Calculated properties

r2SCAN gives orthorhombic Ca2Tl2O5 in Cmcm, No. 63 an E_f of -1.9 eV atom⁻¹.